Computed values

La2Ag3Au2 [C2/m, No. 12] by r2SCAN => interband contribution to ε_2 at 3 eV 8.1, interband contribution to ε_2 at 5 eV 6.8